First-principles data

(0001) Au3Ag surface (P6_3/mmc, #194), 9.6-Å-thick slab by r2SCAN+rVV10 (remark: doubtful: it includes the strain energy of another functional's geometry) → surface energy 1.15 J/m2
InGeTe (R-3m, #166), substitutional aluminum on the indium site (Al_In), 1 out of 8 by MACE-MPA-0+D3(BJ) (machine-learned potential) → substitutional energy -0.19 eV
Ti4Ru2Ir (P-1, #2) by GAM (remark: doubtful: it includes the strain energy of another functional's geometry) → formation energy -0.63 eV atom⁻¹
Ca2Ag3Ga4Al (P-4m2), neutral Ag vacancy (5-fold site), 30-atom cell by r2SCAN+rVV10 → electronic DOS in a window of about ±0.4 eV centered on the Fermi energy 0.422 states/eV per atom